amorphous Ga-Zn mixed oxide with a molar Ga-to-Zn ratio of 2:1, Ga atom (bonded to 4 O; 4.00 Å from the defect) at an O vacancy holding two H (charge 0; as two H on metals; the missing O was bonded to 2 Ga and 2 Zn; nearest metals Ga at 2.2 Å, Ga at 2.4 Å, Zn at 2.5 Å, Zn at 2.6 Å and Ga at 3.6 Å); HSE06 on r2SCAN geometries (remark: such values missed their lab check; a learned potential made the glass; the sign means little, as η is near 1); ⁷¹Ga NMR quadrupolar coupling parameter C_Q 11.7 MHz
hydrogenated amorphous silicon (a-Si:H) containing 10% hydrogen (H12Si108 supercell), reaction Si-H + H2S → Si-SH + H2 of one molecule with one Si-H bond, at one 1.5 Å bond picked as typical, with the attacked Si bonded to 1 H and 3 Si, and the leaving H to 1 Si; transition-state theory on r2SCAN+rVV10 (remark: not checked against measurements; a learned potential made the glass; other bonds change too; includes the molecule's move from another atom, where it may react more easily; no tunnelling or back reaction); log10 prefactor (s⁻¹, incl. ZPE term, 25 °C) 13.9; log10 of the reaction rate constant k in s⁻¹ at 400 °C, starting from the molecular precursor state beside the bond -3.3; log10 prefactor (s⁻¹, incl. ZPE term, 400 °C) 13.3; log10 of the reaction rate constant k in s⁻¹ at 900 °C, starting from the molecular precursor state beside the bond 3.6; log10 prefactor (s⁻¹, incl. ZPE term, 900 °C) 13.2
amorphous In-Zn oxide (In:Zn = 1:3), Zn atom (neighbours O at 1.97, 2.00 and 2.06 Å; H at 1.63 Å; nearest metal Zn at 2.89 Å; 1.63 Å from the defect) at an O vacancy with one H 3.4 Å away (charge -1; as H on metal; the missing O was bonded to 4 Zn; the metals nearest to the vacant site are In at 1.8 Å, Zn at 1.9 Å, Zn at 1.9 Å, Zn at 2.7 Å and Zn at 3.1 Å); DFT-r2SCAN (remark: such values missed their lab check; a learned potential made the glass; it may ionize in a larger cell; metals trap two of the electrons, and in HSE06 such forms are almost never as stable as charge +1; the sign means little, as η is near 1); ⁶⁷Zn quadrupole coupling constant (C_Q) -17.4 MHz; asymmetry parameter of the nuclear quadrupole interaction 0.99
hexagonal La2O3 [No. 164], N-H pair (N_O–H_i), charge -1, spin 1/2, on the O site with 6 La at a mean 2.73 Å, about C3v symmetry, nucleus: O with 4 La at 2.33 to 2.42 Å, 3.82 Å from the atom with the most spin, mean of 3 alike; DFT-HSE06 (remark: this charge is never the stable one); ¹⁷O HFC principal value Aii (lowest in magnitude) 1.58 MHz; intermediate-magnitude principal value of the ¹⁷O hyperfine tensor 1.63 MHz; ¹⁷O principal hyperfine coupling constant (largest in magnitude) -5.74 MHz; core-polarisation term of the isotropic ¹⁷O HFCC 1.58 MHz
bare (10-10) face of AlN, Ta atom (in C8H24N4Ta; bonded to 4 N, and to N of the surface) of reacted Ta(NMe2)5 (split into C8H24N4Ta (on Al and N) and C2H6N (on Al)), coverage 0.59 per nm²; r2SCAN ΔSCF on r2SCAN+rVV10 geometries (remark: not checked against measurements; other products may be lower; less sure, as electrons probably drifted into a level that the hole pulls down; less sure for a transition metal in a compound); Ta 4f7/2 core-level binding-energy shift relative to Ta with 5 N neighbours in gaseous PDMAT 1.64 eV; final-state (screening) part of the Ta 4f7/2 shift (relative to Ta bonded to 5 N in gaseous Ta(NMe2)5) -1.11 eV
clean NiSi(010) (Pnma setting, b the shortest axis), Hf atom (bonded to 4 I, and to 3 Si and 4 Ni of the surface) of intact adsorbed HfI4, coverage 0.89 per nm²; r2SCAN+rVV10 (remark: the thin slab distorts; the surface is metastable, as it has a lower form; partly dissociated, with a bond stretched by over 18%; at best metastable, as a reacted form is lower); length of the shortest hafnium–iodine bond 2.84 Å; largest bond length d(Hf–I) 3.26 Å; min. Hf-Si bond length (to surface) 2.62 Å; longest Hf–Si bond length to the surface 3.06 Å; min. Hf-Ni bond length (to surface) 2.80 Å; longest Hf–Ni bond length to the surface 3.33 Å
Si0.5Ge0.5(100)-(2×1) surface, each dimer atom capped by one F, etch step (*Ge)(*Si)(*SiF)GeF + F(g) → (*Si)(*SiF)GeF2 + *Ge• (F• breaking the Ge-Ge back bond), at a site where one Ge atom starts bonded to F at 1.74, Si at 2.40, Si at 2.47, Ge at 2.44 Å, 1.22 nm² cell; r2SCAN+rVV10 (remark: its electronic state is in doubt; one random arrangement of the alloy); Ge-F distance of the newly formed bond in the product 1.74 Å
amorphous Ga-Zn mixed oxide with a molar Ga-to-Zn ratio of 1:2, Zn atom (bonded to 5 O; to 4 O without the defect; 3.82 Å from the defect) at interstitial H (charge -1; as H on metal; nearest metals Ga at 1.6 Å, Zn at 1.7 Å, Zn at 2.8 Å, Ga at 3.1 Å and Zn at 3.4 Å); DFT-r2SCAN (remark: not checked against measurements; a learned potential made the glass; usually not the lowest form at this charge; includes a lasting rearrangement of the glass; without the cell's charged background, about 0.2 eV higher per unit of positive charge; with the core hole its sign may differ); ΔEB(Zn 1s, initial state) with respect to the pristine-film Zn average -0.42 eV; ΔEB(Zn 1s, initial state) with respect to the same site in the defect-free cell -0.61 eV
amorphous In-Ga mixed oxide with a molar In-to-Ga ratio of 1:5, O atom (bonded to 3 Ga at 1.85 to 1.95 Å), defect-free, quenched sample 7; DFT-r2SCAN (remark: such values missed their lab check; a learned potential made the glass); ¹⁷O quadrupolar coupling constant C_Q 6.57 MHz; asymmetry parameter of the nuclear quadrupole interaction 0.52
Na adatom on Ta(110); transition-state theory on RPBE (remark: the same calculation in r2SCAN+rVV10 missed its lab check on barriers; the prefactor is assumed, and may be tenfold off; only a scale, as the barrier is under 3 kT); hopping rate per path in the easiest direction at 25 °C 1.7e+12 s⁻¹; hopping rate per path in the easiest direction at 100 °C 2.8e+12 s⁻¹; hopping rate per path in the easiest direction at 250 °C 5.2e+12 s⁻¹; hopping rate per path in the easiest direction at 400 °C 7.9e+12 s⁻¹
rearranged a-Si3N4 slab with NH2 and NH species, one impact of a neutral 25 eV He atom, incident along the normal, aimed at a point 0.1 Å from the highest Si atom, on a line that passes 0.60 Å from H 0.7 Å above the top and 0.66 Å from N at the top, slab at 0 K, depths below the host's highest atom, negative above it; r2SCAN molecular dynamics (remark: one trajectory, not a mean; a learned potential made the glass); projectile dNN (t = 0.4 fs) 2.79 Å; projectile dNN (t = 2.2 fs) 2.16 Å; projectile dNN (t = 4.1 fs) 1.54 Å; projectile dNN (t = 6 fs) 1.01 Å; projectile dNN (t = 8.2 fs) 0.88 Å; projectile dNN (t = 8.8 fs) 0.98 Å
gaseous [ZnF2]2, name: zinc difluoride dimer; binary-encounter-Bethe (BEB) theory on G0W0 levels//ωB97X-D3(BJ) (remark: not checked against measurements); 200 eV total electron ionisation (EI) cross-section 9.86 Å²; 500 eV total electron ionisation (EI) cross-section 7.15 Å²; 1000 eV total electron ionisation (EI) cross-section 4.79 Å²
loss of one O atom from adsorbed CO2 to the Ir(100) surface, leaving CO* and O*; RPBE//rev-vdW-DF2 (remark: the reactant is unbound in this method, so this means little; the top lies below the separated reactants or products); Ea from the adsorbed reactant -0.03 eV
monoclinic ZrO2, Si-vacancy pair (Si_Zr–Vac_O), charge +1, spin 1/2, on the O site with 3 Zr at a mean 2.09 Å, about C1 symmetry, nucleus: Zr with 6 O at 2.04 to 2.35 Å, 3.82 Å from the atom with the most spin; DFT-HSE06 (remark: not checked against measurements; this charge is never the stable one); CQ(⁹¹Zr) -59.8 MHz; nuclear quadrupole coupling asymmetry η 0.33
ZnEt2 adsorbed on GaN(0001), with three F for every four top Ga atoms, coverage 0.95 per nm², intact; ωB97M-V//r2SCAN+rVV10 (remark: not checked against measurements; the slab has an unscreened polarization field; at best metastable, as a reacted form is lower in r2SCAN+rVV10; a bond of the surface opens); adsorption energy (negative if bound) -2.34 eV
ferroelectric orthorhombic HfO2, substitutional Sc on the Hf site (Sc_Hf), charge 0, spin 1/2, about C1 symmetry, nucleus: O with 3 Hf at 2.04 to 2.16 Å, 2.74 Å from the atom with the most spin; r2SCAN on HSE06 geometries (remark: a lower, rearranged state exists; the electron may be partly the host's own; in a test radical the isotropic part was over 25% off the all-electron value); ¹⁷O hyperfine coupling (Axx + Ayy + Azz)/3 -5.94 MHz; anisotropic part b of the ¹⁷O hyperfine interaction (A∥ = a_iso + 2b) -5.27 MHz
HfO2/SiO2 on strained Si0.75Ge0.25(001) lattice-matched in plane to Si, Si atom (bonded to 1 S at 2.11 Å, 2 Ge at 2.34 Å and 1 Si at 2.42 Å; bonded to the added S; 0.9 Å into the Si0.75Ge0.25 from the Si0.75Ge0.25/SiO2 interface at the channel's lower face) at a Si dangling bond (backed by two Ge and one Si) with added S (charge -1; 0.2 Å into the Si0.75Ge0.25 from the Si0.75Ge0.25/SiO2 interface at the channel's lower face) in a stack; DFT-HSE06 (remark: one small model of the interface; the alloy is an ordered stand-in); q_IAO(Si) in the ground state 0.20 e
amorphous In-Zn mixed oxide with a molar In-to-Zn ratio of 1:2, In atom (with a share of the trapped electrons; neighbours O at 2.16, 2.20, 2.21 and 2.39 Å; nearest metal Zn at 2.83 Å; 1.82 Å from the defect) at an O vacancy with one H 2.4 Å away (charge -1; as H on metal; the missing O was bonded to 2 In and 2 Zn; the metals nearest to the vacant site are In at 1.8 Å, Zn at 2.2 Å, In at 2.4 Å, Zn at 2.4 Å and Zn at 3.5 Å); r2SCAN ΔSCF (remark: not checked against measurements; a learned potential made the glass; it may ionize in a larger cell; metals trap two of the electrons, and in HSE06 such forms are almost never as stable as charge +1; without the cell's charged background, about 0.2 eV higher per unit of positive charge); EB(In 3d) − ⟨EB(In 3d, defect-free film)⟩ -0.76 eV
reaction Rh(acac)(cod)* → Rh(acac)* + cod* on Rh(111) precovered with 5.7 NH per nm², 1.57 nm² cell, acac: acetylacetonate, cod: 1,5-cyclooctadiene; optB88-vdW//rev-vdW-DF2 (remark: the same calculation in rev-vdW-DF2 missed its lab check on clean surfaces' barriers; the clean surface's value is doubtful; only an estimate, as no saddle converged; it binds differently on the clean surface); change in transition-state energy from the clean surface, with both energies relative to the gas 1.42 eV
4H-SiC, Mg-P pair (Mg_Si–P_C), 4H polytype, charge +2, C3v symmetry, atom: the defect's Mg, with 4 C and 1 P as neighbours; DFT-r2SCAN (remark: the ground state's spin is unsure); largest eigenvalue of the on-site force-constant matrix (all other atoms held fixed) 12.8 eV/Å²; on-site force constant along the intermediate principal axis (all other atoms fixed) 12.6 eV/Å²; on-site force constant along the softest direction (all other atoms fixed) 12.0 eV/Å²
reactant complex of the gas-phase oxidative addition Rh(MeCp) + SiHCl3 → RhH(SiCl3)(MeCp), triplet; ωB97M-V//ωB97X-D3(BJ) (remark: not checked against measurements); relative enthalpy at 298 K (vs. separated reactants) -63.2 kJ/mol
gas-phase dissociation ScH(NMe2)2 → Sc(NMe2)2 + H; r2SCAN-D4//ωB97X-D3(BJ) (remark: not checked against measurements); bond strength (BDE, 0 K) 3.09 eV
aqueous oxidation of the SiH-Si back bond at a corner site of an H-capped Si10 cluster modelling silicon (111), by H2O2 with HCl, 3 further explicit waters, etchant at 1 mol/L, its parts already together, one-step oxidation; r2SCAN-D4/SMD//B3LYP-D4 (remark: this method missed its lab check; the change with temperature is unreliable; another saddle is lower in this method); log10 of the pseudo-first-order Eyring rate constant per bond in s⁻¹ at 80 °C and 1 mol/L preassociated etchant -4.1
amorphous In-Ga mixed oxide with a molar In-to-Ga ratio of 1:2, In atom (bonded to 6 O at 2.05 to 2.62 Å), defect-free, quenched sample 3; DFT-r2SCAN (remark: such values missed their lab check, which had only other elements; a learned potential made the glass); quadrupole coupling constant C_Q of ¹¹⁵In 400 MHz; asymmetry parameter of the nuclear quadrupole interaction 0.83